DFT results

formula, case, functional, remark, singlet–triplet electronic energy gap (ES − ET) [eV]
gaseous NiOBr⁻, "triplet, anion of: bromooxonickel", PBE0-D3(BJ)//ωB97X-D3(BJ), "the singlet is spin-contaminated, so the true gap is probably about twice this", 0.48
gaseous Ni(acac)⁻, "triplet, anion of: (acetylacetonato)nickel", r2SCAN-D4//ωB97X-D3(BJ), "the singlet is spin-contaminated, so the true gap is probably about twice this", 0.26
gaseous MoF2(NH2)⁺, "triplet, cation of: amidodifluoromolybdenum", ωB97M-V//ωB97X-D3(BJ), "the singlet is spin-contaminated, so the true gap is probably about twice this", 0.27
gaseous MoEtCl4⁻, "triplet, anion of: tetrachloro(ethyl)molybdenum", B2GP-PLYP-D3(BJ)//ωB97X-D3(BJ), "the singlet is spin-contaminated, so the true gap is probably about twice this", 0.37
gaseous Rh(OMe), name: methoxorhodium, B2GP-PLYP-D3(BJ)//ωB97X-D3(BJ), "the singlet is spin-contaminated, so the true gap may differ much", 0.26
gaseous TaMeCl2, name: dichloro(methyl)tantalum, B2GP-PLYP-D3(BJ)//ωB97X-D3(BJ), "the singlet is spin-contaminated, so the true gap may differ much; a ground state's spin is unsure", 0.03
gaseous HO2⁺, "triplet, cation of: hydroperoxyl radical", PBE0-D3(BJ)//ωB97X-D3(BJ), "the singlet is spin-contaminated, so the true gap may differ much", 0.26
gaseous PdH2, name: palladium dihydride, r2SCAN-D4//ωB97X-D3(BJ), "the singlet is spin-contaminated, so the true gap may differ much; a species has a lower, rearranged form", 0.55
gaseous WF2(NH2)⁻, "triplet, anion of: amidodifluorotungsten", r2SCAN-D4//ωB97X-D3(BJ), "the singlet is spin-contaminated, so the true gap may differ much", 0.20
gaseous Fe(dmbd)(CO)2, "name: dicarbonyl(2,3-dimethylbutadiene)iron", r2SCAN-D4//ωB97X-D3(BJ), a ground state's spin is unsure, -0.12
gaseous BH(AsH3), name: (arsine)hydridoboron, ωB97M-V//ωB97X-D3(BJ), "a ground state's spin is unsure; a species has a lower, rearranged form; the neutral has a lower form", -0.08
gaseous MoCl3(NCMe)2⁺, "triplet, cation of: bis(acetonitrile)trichloromolybdenum", B2GP-PLYP-D3(BJ)//ωB97X-D3(BJ), "the singlet is spin-contaminated, so the true gap is probably about twice this", 0.35